DFT results

Q: What does HSE06 on r2SCAN geometries give for P63mc GaN containing 1.2×10²¹ cm⁻³ of Mn_Ga substitutional defects (2.78% of Ga sites) (periodic dopant array, charge state q = 0, cell fixed to the undoped r2SCAN lattice, local symmetry 3m, no SOC) (remark: not checked against measurements)?
A: The computed mean energy of the lowest majority-spin Mn d gap level relative to the VBM is 0.57 eV, the computed bottom of the lowest majority-spin Mn d level in the gap (above the valence band edge) is 0.50 eV, the computed top of the lowest majority-spin Mn d level in the gap above the valence band edge is 0.59 eV, the fractional occupation of the lowest majority-channel Mn d level in the gap is 100 % and the share on Mn of the lowest majority-spin Mn d level in the gap is 39 %.